First-principles data

V5SiB2 (I4/mcm), (101) surface, ending in half a plane of V over V and B; r2SCAN; surface energy 3.7 J/m²
orthorhombic Cu₂SiSe₂S (Cmc2₁), (310) surface plane, outermost layer Se (out of SiSe₂S), subsurface Cu, SiSeS (out of SiSe₂S) and Cu; r2SCAN; surface energy 0.3 J/m²
orthorhombic ScTi₄N₅ (Immm), (001) surface plane, outermost layer half a layer of ScN, subsurface TiN; r2SCAN; surface energy 2.0 J/m²
Na3HoCl6 (P21/c), (10-1) surface, ending in Cl over Cl; r²SCAN+rVV10; surface energy 0.3 J/m²